Calculated properties

Task: estimate the DFT (r2SCAN) result for Au1 Pd6 Zn2 in P42/mnm, no. 136.
Answer: plasma frequency 3.95 eV, rms Fermi velocity 3.90 ×10⁵ m/s, resistivity times mean free path 17.2 ×10⁻¹⁶ Ω m², lowest plasma frequency 2.84 eV, highest plasma frequency 4.40 eV and resistivity times mean free path along best axis 15.0 ×10⁻¹⁶ Ω m²

Q: What does DFT (r2SCAN) give for La1 Ru1 Zn1 in P21/c, no. 14?
A: The plasma frequency is 2.14 eV, the rms Fermi velocity is 2.75 ×10⁵ m/s, the resistivity times mean free path is 31.7 ×10⁻¹⁶ Ω m², the lowest plasma frequency is 1.87 eV, the highest plasma frequency is 2.52 eV and the resistivity times mean free path along best axis is 24.1 ×10⁻¹⁶ Ω m².

Task: estimate the DFT (r2SCAN) result for C3 Mo2 Pr2 in P21/c, no. 14.
Answer: plasma frequency 1.94 eV, rms Fermi velocity 2.55 ×10⁵ m/s, resistivity times mean free path 35.6 ×10⁻¹⁶ Ω m², lowest plasma frequency 1.75 eV, highest plasma frequency 2.22 eV and resistivity times mean free path along best axis 28.1 ×10⁻¹⁶ Ω m²

Task: estimate the DFT (r2SCAN) result for Hf1 Sn1 Y1 in P4/nmm, no. 129.
Answer: plasma frequency 2.66 eV, rms Fermi velocity 3.52 ×10⁵ m/s, resistivity times mean free path 25.8 ×10⁻¹⁶ Ω m², lowest plasma frequency 1.55 eV, highest plasma frequency 3.06 eV and resistivity times mean free path along best axis 19.6 ×10⁻¹⁶ Ω m²

Task: estimate the DFT (r2SCAN) result for Sc4NiRu2Sn in R-3m.
Answer: plasma frequency 3.61 eV, rms Fermi velocity 4.68 ×10⁵ m/s, resistivity times mean free path 18.9 ×10⁻¹⁶ Ω m², lowest plasma frequency 3.30 eV, highest plasma frequency 3.75 eV and resistivity times mean free path along best axis 17.5 ×10⁻¹⁶ Ω m²

Q: What does DFT (r2SCAN) give for Al1 Y1 Zn1 in P63/mmc, no. 194?
A: The plasma frequency is 4.15 eV, the rms Fermi velocity is 4.95 ×10⁵ m/s, the resistivity times mean free path is 16.0 ×10⁻¹⁶ Ω m², the lowest plasma frequency is 3.22 eV, the highest plasma frequency is 4.55 eV and the resistivity times mean free path along best axis is 14.4 ×10⁻¹⁶ Ω m².

Q: What does DFT (r2SCAN) give for Fe2 Ga1 Pt8 in C2/m, no. 12?
A: The plasma frequency is 3.48 eV, the rms Fermi velocity is 3.20 ×10⁵ m/s, the resistivity times mean free path is 16.2 ×10⁻¹⁶ Ω m², the lowest plasma frequency is 3.22 eV, the highest plasma frequency is 3.65 eV and the resistivity times mean free path along best axis is 13.8 ×10⁻¹⁶ Ω m².

Task: estimate the r2SCAN+rVV10 result for C20H20F6PS12 in P1, no. 1.
Answer: plasma frequency 0.68 eV, rms Fermi velocity 1.44 ×10⁵ m/s, resistivity times mean free path 160 ×10⁻¹⁶ Ω m², lowest plasma frequency 0.03 eV, highest plasma frequency 1.15 eV and resistivity times mean free path along best axis 55.9 ×10⁻¹⁶ Ω m²

Q: What does DFT (r2SCAN) give for P1 Sc3 Te1 in P21/m, no. 11?
A: The plasma frequency is 1.86 eV, the rms Fermi velocity is 2.37 ×10⁵ m/s, the resistivity times mean free path is 35.3 ×10⁻¹⁶ Ω m², the lowest plasma frequency is 1.54 eV, the highest plasma frequency is 2.17 eV and the resistivity times mean free path along best axis is 26.1 ×10⁻¹⁶ Ω m².

Q: What does DFT (r2SCAN) give for Ba5 Sn3 in I4/mcm, no. 140?
A: The plasma frequency is 0.80 eV, the rms Fermi velocity is 2.33 ×10⁵ m/s, the resistivity times mean free path is 192 ×10⁻¹⁶ Ω m², the lowest plasma frequency is 0.53 eV, the highest plasma frequency is 0.91 eV and the resistivity times mean free path along best axis is 153 ×10⁻¹⁶ Ω m².

Task: estimate the DFT (r2SCAN) result for ZrPd5Zn in P4/mmm.
Answer: plasma frequency 4.32 eV, rms Fermi velocity 5.78 ×10⁵ m/s, resistivity times mean free path 16.1 ×10⁻¹⁶ Ω m², lowest plasma frequency 4.17 eV, highest plasma frequency 4.38 eV and resistivity times mean free path along best axis 15.6 ×10⁻¹⁶ Ω m²

Task: estimate the DFT (r2SCAN) result for Ge2 Pt2 Th1 in P4/nmm, no. 129.
Answer: plasma frequency 4.21 eV, rms Fermi velocity 5.97 ×10⁵ m/s, resistivity times mean free path 17.5 ×10⁻¹⁶ Ω m², lowest plasma frequency 2.95 eV, highest plasma frequency 4.71 eV and resistivity times mean free path along best axis 14.0 ×10⁻¹⁶ Ω m²